Computed values

splitting of surface-bound CH₃CH₂OH into surface-bound CH₂CH₂OH and H on the iridium (111) surface already carrying 1.9 cyclopentadienyl ligands per square nanometer, surface cell area 1.61 nm²; r²SCAN+rVV10//rev-vdW-DF2 (remark: the same calculation in rev-vdW-DF2 missed its lab check on clean surfaces' barriers; the layer has a lower arrangement that the search missed; any barrier to entering the layer is left out); apparent activation energy relative to the gas-phase reactant -0.11 eV
the reaction MoO2Cl2* → MoO2Cl* + Cl* on Mo(321) precovered with 5.4 Si per nm², 1.11 nm² cell; rev-vdW-DF2 (remark: this method missed its lab check on clean surfaces' barriers; the barrier may be too high, as the path starts above the reactants' lowest state); apparent activation energy relative to the gas-phase reactant -3.30 eV
reaction chd* → cyclo[CH2CHCHCHCHCH]* + H* on Rh(111) precovered with 1.9 (EtCp) per nm², 1.57 nm² cell, chd: 1,3-cyclohexadiene; r²SCAN+rVV10//rev-vdW-DF2 (remark: the same calculation in rev-vdW-DF2 missed its lab check on clean surfaces' barriers; any barrier to entering the layer is left out; the slab's lower magnetic state isn't used); apparent activation energy relative to the gas-phase reactant -2.06 eV
reaction Co(acac)3* → Co(CH3C(O)CHC(CH2)O)(acac)2* + H* on Co/Si-terminated CoSi(100) precovered with 2.6 CH3 per nm², 1.56 nm² cell, acac: acetylacetonate; optB88-vdW//rev-vdW-DF2 (remark: the same calculation in rev-vdW-DF2 missed its lab check on clean surfaces' barriers; any barrier to entering the layer is left out); apparent activation energy relative to the gas-phase reactant -1.32 eV